Calculated properties

1. oxygen vacancy (V_O) close to the interface between amorphous Y2O3 and amorphous SiO2, z = 1.7 Å into a-Y2O3 (z = 0 at interface 1), bonding neighbors: 4 Y: r²SCAN (remark: one site in one model; the glass itself may hold the carrier; not converged with the cell's size; a lower structure may be missing; the same calculation in HSE06 missed its lab check) trap energy ET − EV for the +2/0 transition, with respect to the a-Y2O3 valence band 3.42 eV